Crystal, Case, Method, Remark, Electron barrier (interface that the polarization points away from) [eV], Electron barrier (interface that the polarization points toward) [eV], Hole barrier (interface that the polarization points away from) [eV], Hole barrier (interface that the polarization points toward) [eV]
a shorted capacitor of polar (Pca21) Hf0.5Zr0.5O2 (001) between Ti-ended TiN(111) electrodes, "8 cation planes thick, ordered alloy, rock-salt TiN strained to fit the film, single domain, polarization counted from cubic fluorite, with Ga in place of all the outermost cations and 1/2 O removed for each outermost cation at its top interface, polarized away from the top interface", LDA on r2SCAN+rVV10 geometries, the same calculation in HSE06 missed its lab check; an interface reacted; the film became distorted at an interface, 1.92, 0.24, 2.10, 3.77